DFT results

Task: estimate the r2SCAN+rVV10 result for the band of the symmetric Si-C stretch of CH3 bonded to Si (mixed with the symmetric Si-O stretch of O bonded to two Si; one mode per cell) at the reacting site before the step O-SiMe3* + AlMe3 → O-AlMe2* + SiMe4 (earlier: SiMe3(NMe2) binds at O-H and loses NMe2 as HNMe2) on hydroxylated (101) face of α-cristobalite SiO2 with 4.9 OH nm⁻² present as single silanols (A_cell = 1.6 nm²) (remark: such values missed their lab check in r2SCAN+rVV10; less sure, as it couples to atoms that were held).
Answer: harmonic wavenumber 600 cm-1 and harmonic wavenumber with D in place of H 545 cm-1